DFT results

| crystal | space group | functional | remark | result |
|---|---|---|---|---|
| TiNa2Se3 | C2/c, No. 15 | r²SCAN+rVV10 | - | density 3.74 g/cm³; cohesive energy 3.85 eV/atom |
| GeICl | Pnma | r2SCAN | - | net moment 0.00 μB/atom |
| AlTiOs2 | Fm-3m, No. 225 | anisotropic Eliashberg theory in PBEsol | - | superconducting temperature by anisotropic Eliashberg theory 0.1 K |
| Li2CdF4 | C2/m | r2SCAN | - | electronic permittivity 2.03; lowest optical vibration 70 cm⁻¹; highest vibration at Γ, with the longitudinal shift 623 cm⁻¹; total width of the hyperbolic ranges 328 cm⁻¹; lowest polar vibration 107 cm⁻¹ |
| PdLiNaSe2 | Cmc2_1, No. 36 | r2SCAN | without LO-TO splitting | top optical phonon 365 cm-1 |
| ScAl7 | Fm-3m | PBEsol | - | density 2.90 g/cm³; states at Fermi level 0.52 per eV per atom |
| tetragonal SiS2 | I-42d, No. 122 | r2SCAN | - | calculated band gap 3.53 eV |
| HfOS | P4/nmm, No. 129 | r²SCAN+rVV10 | - | mean electron mass 0.39 m_e |